{"compound": "Sn6Cu3NiCo2", "space_group": "R-3, #148", "system": "under 8 GPa", "method": "DFT-PBEsol", "volume per atom [A^3/atom]": 16.3}